Computed values

| Formula | System | Functional | Force pulling the GaCl fragment back toward the surface at 16.54 fs [eV/Å] | Force pulling the GaCl fragment back toward the surface at 35.43 fs [eV/Å] | Force pulling the GaCl fragment back toward the surface at 59.98 fs [eV/Å] | Force pulling the GaCl fragment back toward the surface at 88.41 fs [eV/Å] | Force pulling the GaCl fragment back toward the surface at 125.55 fs [eV/Å] | Force pulling the GaCl fragment back toward the surface at 172.67 fs [eV/Å] |
|---|---|---|---|---|---|---|---|---|
| (110)-oriented GaAs with 3.0 × 10¹⁴ chlorine atoms/cm² added to its bare surface | recoil ejection of GaCl from the surface, outward-normal kick to the whole GaCl group incl. shared ligands, 3 Ga-As and 1 Cl-Ga bonds to the surface, Ga 1.91 Å below the highest atom, 1.35 nm² cell, 0 K, one trajectory, 5.882 eV recoil | r2SCAN molecular dynamics | 3.21 | 2.91 | 1.91 | 1.30 | 0.81 | 0.38 |